Calculated properties

hydroxylated monoclinic ZrO2(001) surface bearing 7.5 bridging OH/nm², etch step *Zr + *OH + HF(g) → *Zr-F + H2O(g) (HF turning OH into H2O), 1.07 nm^2 surface supercell by HSE06-D3(BJ)//r2SCAN+rVV10 (remark: not checked against measurements; a better way to the gas may need less) -> overall barrier (largest rise from any state to a later one, desorption included) 0.54 eV
a-Al2O3 slab with 7.2 surface OH per nm², reaction O-[C4H12NSi]* + HfCl4 → O-HfCl3* + [C4H12NSi]Cl at a full inhibitor layer of bis(dimethylamino)dimethylsilane (bound by SiMe2(NMe2)2 + H* → SiC4H12N* + C2H7N; 1.8 per nm²), less one molecule per cell,, simulation cell cross-section 1.11 nm² by r2SCAN+rVV10 (remark: not checked against measurements; an unconfirmed saddle; one patch of a glass that a learned potential made; the slab has a lower form) -> transition-state energy (relative to the separated reactants) 0.00 eV, activation barrier (from the adsorbed state) 2.67 eV
diamond-cubic germanium (space group No. 227), substitutional C atom, at the measured lattice, charge 0, atom: Ge with 1 C at 2.10 Å and 3 Ge at 2.50 Å, 2.1 Å from the defect by HSE06 ΔSCF on r2SCAN geometries (remark: such values missed their lab check; one k-point can split like atoms by about 0.3 eV) -> core-level Ge 2p binding-energy shift (relative to the perfect crystal) 0.36 eV
reaction CHCHCCHCHO* + O* → CCHCCHCHO* + OH* on the Ru(0001) surface by optB88-vdW//rev-vdW-DF2 (remark: not checked against measurements) -> reaction energy (each species adsorbed separately) 0.46 eV
interstitial O near the interface of amorphous SiO2 on amorphous InGaZnO4, 2.9 Å into the amorphous InGaZnO4 from interface 2, bonded to 2 O + 1 Zn at charge +2, bonded to 1 In + 1 Si + 2 Zn at charge -2 by TASK (remark: one site in one model; its depth differs with its charge; the same calculation in HSE06 missed its lab check) -> effective correlation energy U (charge +1) 0.77 eV, effective correlation energy U (charge 0) 0.81 eV
clean molybdenum (110) surface, H2 adsorbed on a full inhibitor layer of pyrrole (bound by pyrrole → C4H4N* + ½ H2; 4.6 per nm²), simulation cell cross-section 1.54 nm² by transition-state theory on r2SCAN+rVV10 (remark: this method missed its lab check on layers' densities and losses) -> log10 of the prefactor of molecular desorption in s⁻¹ (250 °C) 12.8, log10 of the rate constant of molecular desorption in s⁻¹ (150 °C) 12.9, log10 of the rate constant of molecular desorption in s⁻¹ (250 °C) 12.9, log10 of the rate constant of molecular desorption in s⁻¹ (350 °C) 12.9, log10 of the rate constant of molecular desorption in s⁻¹ (450 °C) 12.8
amorphous In-Ga-Zn oxide (In:Ga:Zn = 1:3:6), Zn atom (bonded to 4 O; 3.78 Å from the defect) at an O vacancy (charge +2; the missing O was bonded to 2 Ga and 2 Zn; nearest metals Zn at 2.4 Å, Ga at 2.4 Å, Zn at 2.5 Å, Ga at 3.0 Å and Zn at 3.1 Å) by HSE06 on r2SCAN geometries (remark: such values missed their lab check; a learned potential made the glass) -> quadrupole coupling C_Q of ⁶⁷Zn 26.6 MHz
the reaction Ta(NH3)Br5* → Ta(NH3)Br4* + Br* on N-terminated ε-TaN(10-11) by harmonic transition-state theory on optB88-vdW//rev-vdW-DF2 (remark: the same calculation in rev-vdW-DF2 missed its lab check on barriers; the saddle is mainly another motion than the bond's breaking) -> log10 of the forward rate constant in s⁻¹ (200 °C) 11.6, log10 of the forward rate constant in s⁻¹ (300 °C) 11.7, log10 of the forward rate constant in s⁻¹ (400 °C) 11.7, log10 of the backward rate constant in s⁻¹ (300 °C, per site at unit coverages) -18.1
MoSi2 (moly disilicide) (space group No. 139), cleavage fracture on (103) planes, C11b, Mo–Si/Mo–Si cleavage, interplanar distance 2.00 Å at the cut by r2SCAN meta-GGA (remark: not checked against measurements; r2SCAN probably overstates the clean faces' magnetism) -> relaxed work of separation (both faces together, in the 1×1 cell) 4.84 J/m², rigid work of separation (both faces together, unrelaxed) 5.08 J/m², peak traction (in rigid separation) 44.0 GPa, opening at the peak traction 0.53 Å, rigid work of separation per broken bond 0.70 eV
amorphous oxide with a metal composition of In:Ga:Zn = 4:2:3, Zn atom (neighbours O at 1.87, 1.96, 1.99 and 2.13 Å; nearest metal Zn at 3.12 Å), pristine, quenched model 6 by r2SCAN ΔSCF (remark: not checked against measurements; a learned potential made the glass) -> core-level Zn 2p binding-energy shift (relative to its element's mean in the defect-free film) 0.24 eV
amorphous oxide with a metal composition of In:Ga:Zn = 3:1:1, nearest metal to an H on metal at interstitial H (charge -1) by HSE06 ΔSCF on r2SCAN geometries (remark: not checked against measurements; a learned potential made the glass; most sites include a lasting rearrangement of the glass; most sites probably have a lower form) -> scatter (1σ) of the core-level In 3d binding-energy shift (over 10 sites where that is In) 0.20 eV
gaseous RhH(SiHCl2)(acac)(CO), acac: acetylacetonate by ωB97X-D3(BJ) -> dipole moment 4.01 D
Ga(CH5N)H3 crystal (CH5N: SMILES CN), molecular crystal, space group C2/c, Z = 4 in the primitive cell by rev-vdW-DF2 -> mean Ga-N bond length 2.063 Å, shortest intermolecular H-H contact 1.83 Å, shortest intermolecular N-H contact 2.83 Å, shortest intermolecular C-H contact 3.26 Å, shortest intermolecular Ga-Ga contact 4.13 Å
gaseous MoCp2(OMe)⁻, singlet, anion of: bis(cyclopentadienyl)(methoxo)molybdenum by ωB97X-D3(BJ) -> zero-point energy 5.686 eV
an O vacancy with added H near the interface of amorphous Al2O3 on amorphous InGa3Zn2O8, 2.0 Å into the amorphous Al2O3 from interface 1 by r2SCAN meta-GGA (remark: one site in one model; shallow levels aren't counted; the passivant doesn't stay bonded at the defect; includes a wider rearrangement of the stack) -> stable charge across the gap of amorphous InGa3Zn2O8 3 e
amorphous In-Ga-Zn oxide (In:Ga:Zn = 1:1:2), Ga atom (bonded to 4 O; 3.88 Å from the defect) at an O vacancy holding two H (charge 0; as two H on metals; the missing O was bonded to 2 In and 2 Zn; nearest metals Zn at 1.8 Å, In at 2.2 Å, In at 2.4 Å, Zn at 3.0 Å and Ga at 3.4 Å) by HSE06 on r2SCAN geometries (remark: such values missed their lab check; a learned potential made the glass) -> quadrupole coupling C_Q of ⁷¹Ga 22.0 MHz
gas-phase reaction BiH2(OSiMe3) → BiH + SiMe3(OH) by ωB97M-V//PBE0-D3(BJ) (remark: not checked against measurements; the products need a change of spin) -> activation enthalpy at 298 K (one step) 159.7 kJ/mol, Gibbs energy of activation at 298 K and 1 bar (one step) 160 kJ/mol, Gibbs energy of activation at 500 K and 1 bar (one step) 161 kJ/mol, Gibbs energy of activation at 700 K and 1 bar (one step) 161 kJ/mol
Pd2Al3 (space group No. 164), randomly distributed Al vacancies, Al-site fraction 10%, overall site fraction 6.0/100 by GGA-PBEsol -> root-mean-square displacement of the atoms from their lattice sites 0.07 Å, largest principal strain against the perfect crystal at equal volume (in any cell, uncertain by up to 2 points) 1.0 %
AlB2 (aluminium diboride) (space group No. 191) by PBEsol + Boltzmann transport with electron-phonon scattering (remark: the same calculation in r2SCAN missed its lab check on Hall coefficients for a constant mean free path) -> ordinary weak-field Hall coefficient at 295 K (negative if electron-like) (field along a) -1.68 ×10⁻¹⁰ m³/C, ordinary weak-field Hall coefficient at 295 K (negative if electron-like) (field along c) 0.058 ×10⁻¹⁰ m³/C, ordinary weak-field Hall coefficient at 295 K (negative if electron-like) (averaged over directions) -1.10 ×10⁻¹⁰ m³/C, phonon-limited Hall mobility at 295 K (from the means over directions) 31 cm²/(V s)
a Si dangling bond (backed by three O) with added OH near the interface of SiO2 on Si0.75Ge0.25(110) strained to Si, 4.3 Å into the amorphous SiO2 from interface 2 by HSE06 hybrid DFT (remark: one site in one model; the site was built around H, so may be tight; a lower structure may be missing; not checked against measurements) -> binding energy (positive if bound) relative to a free OH radical (charge 0 before and after) 5.94 eV, binding energy (positive if bound) relative to a free OH radical (Fermi level at the VBM of Si0.75Ge0.25) 5.37 eV, binding energy (positive if bound) relative to a free OH radical (Fermi level at mid-gap of Si0.75Ge0.25) 5.82 eV, binding energy (positive if bound) relative to a free OH radical (Fermi level at the CBM of Si0.75Ge0.25) 5.94 eV
zinc blende indium monophosphide, interstitial Mg, defect charge +2, carrier-phonon scattering not included by PBEsol (partly with r2SCAN force constants) + T-matrix and Boltzmann transport (remark: the same calculation in r2SCAN missed its lab check on dopants that give free carriers; the defect's scattering is probably a little low) -> lattice thermal conductivity at 300 K (1e17 defects/cm³) 51.0 W/(m K), lattice thermal conductivity at 300 K (1e18 defects/cm³) 50.2 W/(m K), lattice thermal conductivity at 300 K (1e19 defects/cm³) 44.0 W/(m K), lattice thermal conductivity at 300 K (1e20 defects/cm³) 25.8 W/(m K), lattice thermal conductivity at 300 K (1e21 defects/cm³) 12.6 W/(m K)
step CH3OH* + Cl* → CH3O* + HCl* on Ir(111) with a preadsorbed Cl coverage of 7.8 nm⁻², cell cross-section 1.03 nm^2 by rev-vdW-DF2 (remark: this method missed its lab check on clean surfaces' barriers; the layer rearranges into a higher form than its reference, and a lower one may exist; the barrier may be too high, as the path starts above the reactants' lowest state; the search may have missed a lower arrangement of the layer) -> activation barrier from the separately adsorbed reactants 1.27 eV, reverse activation barrier from the separately adsorbed products 0.26 eV
pair of neutral B and Si atoms in vacuum, spin-polarized (unrestricted), lowest state found by scalar-relativistic r2SCAN -> expectation value of S² (0.3 Å apart) 0.78, expectation value of S² (0.35 Å apart) 0.78, expectation value of S² (0.4 Å apart) 0.77, expectation value of S² (0.45 Å apart) 0.76, expectation value of S² (0.5 Å apart) 0.76, expectation value of S² (0.6 Å apart) 0.76
the gas-phase dissociative ionization e⁻ + GaMe2(OSiH3) → GaMe2⁺ + SiH3O + 2 e⁻ by B2GP-PLYP-D3(BJ)//ωB97X-D3(BJ) (remark: not checked against measurements) -> thermochemical threshold energy at 0 K 10.89 eV